Relaxed structures from a DFT study of As on Ge's site next to a vacancy of Ge in Ge (Fd-3m); at the measured lattice

They can include metastable forms, forms that only their symmetry keeps from distorting, and reference structures, such as a clean host or a free molecule. Many lattices were held, and may come from another functional. Learned potentials proposed many of the starting structures, and made any amorphous part.

A supercell with the defect (1 As and 214 Ge atoms, net moment 1 μB), relaxed in HSE06:
215
Lattice="-16.9712 0.0001 0 -0.0001 16.9732 0 0 0 -16.9735" pbc="T T T"
Ge -16.265 0.706 -16.267
Ge -10.609 0.713 -16.27
Ge -4.951 0.705 -16.264
Ge -7.767 3.546 -16.258
Ge -2.126 3.544 -16.261
Ge -13.456 3.553 -16.273
Ge -16.338 6.406 -16.267
Ge -10.608 6.369 -16.264
Ge -13.451 9.193 -16.273
Ge -7.76 9.188 -16.254
Ge -16.288 12.014 -16.342
Ge -10.607 12.016 -16.266
Ge -13.439 14.847 -16.271
Ge -7.771 14.842 -16.265
Ge -2.121 14.848 -16.266
Ge -4.91 6.384 -16.245
Ge -4.902 11.981 -16.23
Ge -1.012 7.868 -15.106
Ge -3.412 10.437 -14.984
Ge -12.032 2.132 -14.854
Ge -0.712 2.12 -14.857
Ge -14.883 4.977 -14.861
Ge -9.194 4.954 -14.85
Ge -12.028 7.787 -14.859
Ge -14.901 10.598 -14.889
Ge -9.188 10.604 -14.854
Ge -12.032 13.426 -14.86
Ge -0.718 13.406 -14.872
Ge -14.853 16.26 -14.858
Ge -9.198 16.259 -14.852
Ge -3.534 16.265 -14.853
Ge -6.372 2.111 -14.848
Ge -3.56 4.922 -14.823
Ge -6.354 7.771 -14.831
Ge -6.345 13.427 -14.846
Ge -16.417 9.177 -13.58
Ge -13.456 6.376 -13.452
Ge -2.135 6.385 -13.479
Ge -4.924 9.216 -13.463
Ge -13.466 12.009 -13.459
Ge -2.159 11.975 -13.492
Ge -16.272 14.834 -13.456
Ge -13.442 0.707 -13.443
Ge -7.791 0.701 -13.435
Ge -2.124 0.704 -13.436
Ge -16.274 3.543 -13.445
Ge -10.617 3.542 -13.439
Ge -4.966 3.509 -13.419
Ge -7.784 6.362 -13.431
Ge -10.61 9.192 -13.44
Ge -7.773 12.019 -13.439
Ge -10.617 14.841 -13.441
Ge -4.953 14.856 -13.434
Ge -14.931 7.79 -12.106
Ge -0.73 10.604 -12.057
Ge -14.854 2.126 -12.029
Ge -9.2 2.126 -12.023
Ge -3.538 2.11 -12.014
Ge -6.37 4.947 -12.018
Ge -12.033 4.96 -12.028
Ge -0.717 4.966 -12.046
Ge -9.196 7.781 -12.022
Ge -3.554 7.769 -12.037
Ge -12.038 10.606 -12.041
Ge -6.357 10.607 -12.029
Ge -14.858 13.431 -12.034
Ge -9.194 13.433 -12.026
Ge -3.54 13.424 -12.045
Ge -12.024 16.265 -12.028
Ge -6.369 16.268 -12.018
Ge -0.708 16.255 -12.033
Ge -13.481 9.194 -10.654
Ge -16.27 0.707 -10.616
Ge -10.611 0.707 -10.609
Ge -4.952 0.701 -10.596
Ge -13.442 3.542 -10.612
Ge -7.785 3.537 -10.603
Ge -2.129 3.545 -10.619
Ge -16.281 6.377 -10.628
Ge -10.615 6.37 -10.609
Ge -4.955 6.363 -10.606
Ge -7.777 9.193 -10.61
Ge -2.134 9.187 -10.627
Ge -16.274 12.009 -10.628
Ge -10.614 12.016 -10.616
Ge -4.948 12.019 -10.613
Ge -13.441 14.848 -10.616
Ge -7.78 14.846 -10.606
Ge -2.123 14.84 -10.618
Ge -12.023 2.126 -9.197
Ge -6.365 2.126 -9.188
Ge -0.709 2.131 -9.201
Ge -14.856 4.963 -9.205
Ge -9.196 4.956 -9.191
Ge -3.537 4.955 -9.193
Ge -12.042 7.783 -9.213
Ge -6.365 7.782 -9.192
Ge -0.716 7.787 -9.202
Ge -14.859 10.605 -9.206
Ge -9.191 10.606 -9.195
Ge -3.533 10.604 -9.2
Ge -12.02 13.437 -9.201
Ge -6.36 13.433 -9.192
Ge -0.71 13.427 -9.206
Ge -14.852 16.268 -9.203
Ge -9.192 16.267 -9.195
Ge -3.536 16.258 -9.19
Ge -13.437 0.709 -7.784
Ge -7.777 0.707 -7.775
Ge -2.118 0.712 -7.777
Ge -16.268 3.549 -7.782
Ge -10.608 3.539 -7.779
Ge -4.948 3.542 -7.77
Ge -13.443 6.373 -7.781
Ge -7.777 6.371 -7.771
Ge -2.122 6.369 -7.778
Ge -16.27 9.193 -7.782
Ge -10.608 9.196 -7.777
Ge -4.947 9.193 -7.777
Ge -13.435 12.019 -7.79
Ge -7.771 12.016 -7.772
Ge -2.122 12.016 -7.781
Ge -16.265 14.847 -7.793
Ge -4.946 14.842 -7.77
Ge -10.605 14.85 -7.78
Ge -14.848 2.131 -6.374
Ge -9.19 2.125 -6.364
Ge -3.534 2.133 -6.353
Ge -12.018 4.958 -6.369
Ge -6.358 4.961 -6.352
Ge -0.706 4.966 -6.356
Ge -14.855 7.785 -6.361
Ge -3.528 7.786 -6.359
Ge -12.023 10.609 -6.364
Ge -0.707 10.607 -6.362
Ge -14.843 13.44 -6.38
Ge -9.185 13.436 -6.366
Ge -3.528 13.426 -6.354
Ge -12.017 16.27 -6.369
Ge -6.36 16.265 -6.363
Ge -0.704 16.261 -6.373
Ge -9.174 7.783 -6.344
Ge -6.346 10.605 -6.349
Ge -16.26 0.707 -4.965
Ge -13.433 3.542 -4.953
Ge -16.257 12.031 -4.963
Ge -10.596 12.018 -4.953
Ge -13.429 14.851 -4.957
Ge -10.603 0.709 -4.949
Ge -4.945 0.707 -4.944
Ge -7.775 3.542 -4.944
Ge -2.114 3.554 -4.929
Ge -16.267 6.381 -4.93
Ge -10.606 6.372 -4.943
Ge -4.934 6.376 -4.929
Ge -13.442 9.197 -4.945
Ge -7.733 9.194 -4.905
Ge -2.115 9.193 -4.935
Ge -4.93 12.011 -4.921
Ge -7.771 14.849 -4.946
Ge -2.117 14.847 -4.947
Ge -12.012 2.131 -3.537
Ge -6.358 2.126 -3.531
Ge -0.703 2.114 -3.544
Ge -14.85 4.953 -3.536
Ge -9.182 4.962 -3.53
Ge -3.526 4.979 -3.501
Ge -12.025 7.785 -3.532
Ge -6.283 7.79 -3.456
Ge -0.706 7.798 -3.498
Ge -14.847 10.631 -3.538
Ge -9.182 10.606 -3.529
Ge -3.499 10.6 -3.487
Ge -12.006 13.441 -3.544
Ge -6.355 13.431 -3.529
Ge -0.682 13.447 -3.539
Ge -14.837 16.279 -3.549
Ge -9.184 16.269 -3.534
Ge -3.531 16.261 -3.533
Ge -13.421 0.707 -2.126
Ge -7.771 0.708 -2.115
Ge -2.12 0.707 -2.12
Ge -16.252 3.515 -2.134
Ge -10.604 3.549 -2.117
Ge -4.941 3.543 -2.11
Ge -13.456 6.381 -2.119
Ge -7.759 6.377 -2.105
Ge -10.605 9.194 -2.116
Ge -16.285 9.267 -2.098
Ge -13.422 12.032 -2.13
Ge -7.761 12.01 -2.113
Ge -2.046 12.014 -2.097
Ge -10.594 14.847 -2.122
Ge -4.933 14.834 -2.115
Ge -16.252 14.871 -2.133
Ge -2.113 6.408 -2.044
Ge -4.81 9.182 -1.97
Ge -14.842 2.113 -0.712
Ge -9.185 2.132 -0.705
Ge -3.53 2.12 -0.702
Ge -0.687 4.927 -0.723
Ge -12.031 4.966 -0.708
Ge -6.341 4.967 -0.698
Ge -14.888 7.796 -0.706
Ge -9.185 7.788 -0.697
Ge -12.025 10.608 -0.708
Ge -6.333 10.608 -0.685
Ge -14.846 13.446 -0.733
Ge -9.182 13.428 -0.705
Ge -3.517 13.407 -0.697
Ge -12.013 16.261 -0.71
Ge -6.354 16.256 -0.706
Ge -0.706 16.265 -0.709
As -0.85 10.474 -0.566
Ge -3.291 7.866 -0.406
